Computed values

## Y$_2$Ge$_5$ in Pmmn
DFT (r2SCAN) results
shear modulus μ: 54 GPa
modulus of elasticity in tension: 133 GPa

## CaCuAs in P6$_3$/mmc
DFT (r2SCAN) results
volume: 19.8 Å3/atom

## ScCoNiSi$_3$(114) surface in I4/mmm, spin-unpolarized
DFT (r2SCAN) results
surface energy per unit area: 1.76 J m⁻²

## TaNiGe in Pnma
r²SCAN+rVV10 results
volume: 13.9 Å3/atom